single-layer In₂Se₃ (α-In₂Se₃ prototype), at +1% biaxial strain, in a form with sixfold metals and the middle anion moved along a lattice vector, on the polar form's lattice | DFT-PBEsol (remark: not checked against measurements) | energy difference ΔE with respect to the polar phase: 26.67 meV per 5-atom cell
the gas-phase reaction GeH3(tBu) → GeH3 + tBu | a collision-limit estimate on PBE0-D3(BJ) (remark: not checked against measurements) | log10 of an upper bound on the high-pressure rate constant in s⁻¹ at 200 °C: -10.5 | log10 of an upper bound on the high-pressure rate constant in s⁻¹ at 300 °C: -5.3 | log10 of an upper bound on the high-pressure rate constant in s⁻¹ at 400 °C: -1.7
lone titanium adatom on suspended monolayer 1H-MoSe₂ with one Mo and three of its coordinating Se atoms missing, cut from the upper surface | r2SCAN+rVV10 (remark: not checked against measurements; assumes that the spin changes freely; leaving the opening costs more) | through-layer migration barrier for an atom landing on the upper face, relative to its landing site: 0.92 eV | E_a for penetration of the sheet from below, from the landing site: 0.92 eV
amorphous form of In₂O₃, O atom (bonded to 4 In; 2.72 Å from the defect) at an O vacancy (charge 0; the missing O was bonded to 4 In; nearest metals In at 1.6 Å, In at 1.8 Å, In at 2.4 Å, In at 2.5 Å and In at 3.7 Å) | HSE06 on r2SCAN geometries (remark: such values missed their lab check; a learned potential made the glass) | oxygen-17 quadrupolar coupling C_Q: -4.35 MHz
beta-Si₃N₄, Bi-on-Si substitution | DD-RSH-CAM (remark: a further charge may be stable; this method missed its lab check) | maximum stable charge state, q_max: 1 e
CH₃OH(ads) → CH₃O(ads) + H(ads) on ε-TaN(101̄1) (N termination) | RPBE//rev-vdW-DF2 | transition-state energy relative to the adsorbed reactant: 0.32 eV | energy of the activated complex relative to the reactant in the gas phase: -0.54 eV
amorphous InGaZnO_x (In/Ga/Zn molar ratio 4/1/1), O atom (bonded to 2 Ga and 1 Zn; 3.31 Å from the defect) at an O vacancy (charge +2; the missing O was bonded to 3 In and 1 Ga; nearest metals Ga at 1.6 Å, In at 2.1 Å, In at 2.5 Å, In at 2.8 Å and In at 3.3 Å) | HSE06 on r2SCAN geometries (remark: such values missed their lab check; a learned potential made the glass) | oxygen-17 quadrupolar coupling C_Q: 4.93 MHz
interstitial O in a stack of amorphous Al2O3 between Pt(111) electrodes, 1.2 Å from the electrode's outer plane at interface 1, 9.9×10¹³ per cm² | DFT-PBEsol (remark: one site in one model; only its sign was checked against measurements) | change in electron barrier height, ΔΦ_B,n (positive = higher EWF): 0.06 eV
hexagonal wurtzite Al₀.₆₇Sc₀.₃₃N(0001) slab between the C-terminated (111) surfaces of two TiC electrodes shorted together, 8 cation planes thick, ordered alloy with zigzag chains of the rarer cation, rock-salt TiC strained to fit the film, single domain | HSE06 band edges on the r2SCAN+rVV10 line-up (remark: this method missed its lab check; the electrode is strained by up to 7.1%; an electrode reconstructed; an interface reacted; a band edge is near the Fermi level in r2SCAN+rVV10, so carriers may spill into the film) | electron barrier height for polarization directed away from the interface: 3.22 eV | Φ_n (P pointing toward the interface): 1.71 eV | Schottky barrier for holes Φ_Bp (P away from the contact): 0.59 eV | Schottky barrier for holes Φ_Bp (P toward the contact): 2.10 eV
SiO₂ layer on the (001) surface of silicon, Si dangling bond (backed by three O) with As in place of the Si (charge 0; 3.0 Å into the amorphous SiO2 from the interface; nearest its centre are As at 0.0 Å, O at 1.8 Å and O at 1.8 Å) in a stack | PBEsol on HSE06 geometries (remark: atoms' shifts narrowly missed their lab check; one small model of the interface) | initial-state shift in the 1s binding energy of one oxygen atom caused by the defect centered 3.6 Å away: 0.03 eV | defect-induced initial-state O 1s binding-energy shift for one atom 3.7 Å from the defect center (lower-valued of 2 site types at that distance): -0.03 eV | initial-state contribution to the defect-induced O 1s binding-energy shift ΔE_B, averaged over 2 atoms 3.7 Å from the defect center (algebraically higher of 2 distinct shifts at that distance): 0.03 eV | initial-state shift in the 1s binding energy of one oxygen atom caused by the defect centered 3.8 Å away: 0.02 eV | initial-state shift in the 2p binding energy of one silicon atom caused by the defect centered 3.9 Å away: 0.01 eV | defect-induced O 1s XPS binding energy shift in the initial-state approximation, averaged over 2 atoms located 4.0 Å from the center of the defect: -0.03 eV
gas-phase dissociation AlH(OMe)2 → Al(OMe)2 + H | ωB97M-V//ωB97X-D3(BJ) (remark: not checked against measurements) | BDE at 0 K: 3.75 eV
the 180° domain wall on (21-30) in wurtzite Ga0.630Sc0.370N, an IDB* with a kink every 2½ cells, whose step moves those kinks, one random arrangement of 216 sites | r2SCAN on r2SCAN+rVV10 geometries (remark: not checked against measurements) | domain wall energy: 220 mJ/m²
amorphous form of InGaZnO₄, Ga atom (bonded to 4 O; 2.91 Å from the defect) at interstitial H (charge -1; as a hydroxyl; nearest metals In at 2.5 Å, Ga at 2.6 Å, Ga at 2.7 Å, In at 2.8 Å and Ga at 2.9 Å) | HSE06 on r2SCAN geometries (remark: such values missed their lab check; a learned potential made the glass; metals trap two of the electrons, and in HSE06 such forms are almost never as stable as charge +1) | C_Q (e²qQ/h) of ⁷¹Ga: 17.5 MHz
gaseous CHFBrI, name: bromofluoroiodomethane | r2SCAN-D4//ωB97X-D3(BJ) (remark: this method's mean absolute error is over its lab check's limit) | ionisation energy (vertical): 9.60 eV
F atom elimination from SF₃Br upon gas-phase electron capture to leave the SF₂Br⁻ anion | r2SCAN-D4//ωB97X-D3(BJ) (remark: not checked against measurements) | thermochemical reaction threshold ΔE(0 K): 0.33 eV
the reactant complex of the gas-phase reaction WCl5 + B(OH)(OSiH3)2 → W(OB(OSiH3)2)Cl4 + HCl, doublet; second reactant: a molecular model of boron's hydroxyl; surface modeled: silica | ωB97M-V//ωB97X-D3(BJ) (remark: not checked against measurements; strong spin-orbit coupling is left out) | ΔH(298 K) relative to separated reactants: -59.3 kJ mol⁻¹
hydroxylated α-Al2O3(0001), with 15.3 bridging OH per nm², band of the antisymmetric Mo-F stretch of F bonded to Mo (4 modes per cell) at the reacting site before the step O-MoF5* + H2O → O-MoF4(OH)* + HF (earlier: MoF6 binds at O-H and loses F as HF), 1.4 nm² cell | rev-vdW-DF2 (remark: not checked against measurements; less sure, as it couples to atoms that were held) | per-cell infrared absorption intensity for light polarized normal to the surface: 31 km/mol
trigonal Te (P3₁21, #152), interstitial Li, in the growth that favours it most, with chemical potentials relative to the elements of -1.77 eV for Li | r2SCAN+rVV10 with HSE06 band edges (remark: an unsure finite-size correction; a lower state may be missing; not checked against measurements) | formation energy at the VBM for charge state +1: 0.42 eV | formation energy at the VBM for charge state -1: 2.13 eV | formation energy (E_F = E_g/2): 0.72 eV
Si(111) surface with all other sites capped by H, band of the antisymmetric deformation of SiH3 bonded to Si (2 modes per cell) at the reacting site after the step SiH4(g) → SiH3* + H* (at two neighbouring top atoms (bare Si and bare Si)), 1.2 nm² cell | DFT-PBEsol (remark: not checked against measurements; the product may have lower forms; rough, from few k-points) | IR intensity per cell summed over both in-plane directions: 130 km/mol
gas-phase reaction Ti(OiPr)4 + HF → TiF(OiPr)3 + iPrOH | r2SCAN-D4//PBE0-D3(BJ) (remark: not checked against measurements) | ΔH_rxn at 298 K: -46.1 kJ mol⁻¹
clean ruthenium (0001) surface, bis(cyclopentadienyl)ruthenium adsorbed on a full inhibitor layer of 3-hexyne (bound by hexyne → C6H9* + ½ H2; 3.2 per nm²), less one molecule per cell,, 1.57 nm² cell | rev-vdW-DF2//r2SCAN+rVV10 (remark: not checked against measurements) | adsorption energy for molecular (undissociated) adsorption, negative if favourable: -0.46 eV
4H-SiC, La-on-C substitution, 4H polytype, hexagonal (h) C site, charge -1, La relaxed off the site, no free-carrier scattering, 1e20 defects/cm³, averaged over directions | r2SCAN + T-matrix and Boltzmann transport (remark: this method missed its lab check on dopants that give free carriers; the defect's scattering is probably a little low) | lattice thermal conductivity κ_L at 200 K: 165 W/(m K) | lattice thermal conductivity κ_L at 400 K: 90.7 W/(m K) | lattice thermal conductivity κ_L at 600 K: 67.9 W/(m K)
gaseous IrH(PF3)4⁻, doublet, anion of: hydridotetrakis(trifluorophosphine)iridium | ωB97X-D3(BJ) | largest angle subtended at Ir by two P atoms: 120 deg
TiN (100), bare, (1-ethyl-1,4-cyclohexadiene)(ethylbenzene)ruthenium adsorbed on a full inhibitor layer of aniline (bound by aniline → C6H6N* + ½ H2; 4.5 per nm²), less one molecule per cell,, 1.78 nm² cell, gas at 10 Pa | transition-state theory on r2SCAN+rVV10 (remark: not checked against measurements; its electronic state is in doubt; with estimated vibrations) | log10 θ_eq of the intact molecule at 250 °C, neglecting reactions: -7.8